| compound | symmetry | system | theory | remark | result |
|---|---|---|---|---|---|
| perovskite SrZrO3 with 1 Sr replaced by Mg in a supercell of 8 formula units | - | stress-free, space group Pm, pseudocubic axes a ≤ b ≤ c | DFT-LDA | the same calculation in PBEsol on the r2SCAN+rVV10 structure missed its lab check | optical dielectric constant along the a axis 4.66; high-frequency dielectric constant along b 4.59; optical-frequency dielectric constant for E ∥ c 4.59 |
| AlClI(ads) → AlI(ads) + Cl(ads) on Al/Cu-terminated θ-CuAl2(101) | - | - | rev-vdW-DF2 | the surface itself rearranges | length of the breaking Al-Cl bond in the transition state 2.89 angstrom; TS imaginary mode frequency with a frozen slab (absolute value) 51 cm-1; net atomic Bader charges summed over the adsorbate in the transition state -0.44 e; zero-point energy correction to the forward activation energy -0.01 eV |
| hydroxylated monoclinic HfO2(001), with 7.6 bridging OH per nm², then modified (OH replaced by Br: 5.7 per nm²) | - | recoil ejection of HfBr from the surface, kick along the outward normal to the group HfBr as a whole with ligands that it shared with its neighbours, which has 4 Hf-O, 1 Hf-Br and 1 Br-Hf bonds to the surface and whose Hf lies 2.67 Å below the highest atom, 1.06 nm² cell at 0 K, one trajectory after a recoil of 15.82 eV | r2SCAN molecular dynamics | may be off, as the trajectory didn't conserve energy well | outgoing polar angle θ_out of HfBr2O at the point of escape 18 degrees; lateral kinetic energy of HfBr2O as it clears the surface 0.11 eV; rovibrational kinetic energy of HfBr2O as it clears the surface 2.41 eV; instantaneous kinetic energy of the substrate atoms as the HfBr2O breaks clear 3.29 eV; max atomic displacement (slab atoms, at the time of HfBr2O escape) 2.11 angstrom |
| α-AlF3 | R-3c | C on Al's site | HSE06 hybrid DFT | - | nearest-neighbour distance dNN of C (neighbour: F), charge -5 1.60 angstrom; off-centre displacement of the C atom at charge -5 1.85 angstrom |
| gaseous MoO2(OH) | - | name: hydroxodioxomolybdenum | binary-encounter-Bethe (BEB) theory on G0W0 levels//ωB97X-D3(BJ) | not checked against measurements | electron-impact TICS at 70 eV 9.50 Å²; electron-impact TICS at 100 eV 9.68 Å²; electron-impact TICS at 200 eV 8.27 Å²; electron-impact TICS at 500 eV 5.16 Å²; electron-impact TICS at 1000 eV 3.21 Å² |
| Ge dangling bond with three Ge back-bonds in the near-interface region of Ge(001) covered by HfO2 | - | 0.6 Å into the Ge from interface 1, the upper (001) face of Ge against HfO2, total charge 0, reaction: Ge• + H2O → Ge-OH + H | RPBE | one path at one site in one model; the released atom ends up bonded, not free; not checked against measurements | forward activation energy 0.63 eV; energy of the transition state relative to the final state 0.08 eV; reaction energy ΔEr (EFS − EIS) 0.55 eV |
| Cu | Fm-3m | Co solute atom at the (111) surface, unreconstructed, with the B step (close-packed, with a triangular microfacet), on the vicinal (332) surface with terraces 11.7 Å wide, one Co per 7.6 Å of step, with Co attached to the step as an adatom | LDA on rescaled PBEsol geometries | - | μ(Co) 1.6 μB |
| isolated P adatom on Au(111) | - | - | RPBE | the same calculation in r2SCAN+rVV10 missed its lab check on barriers | hopping barrier along the easiest diffusion direction 0.358 eV |